Formula; Space group; Functional; Remark; Enthalpy of formation [eV atom⁻¹]
NiAuLaCa; Amm2; HSE06; doubtful: it includes the strain energy of another functional's geometry; -0.5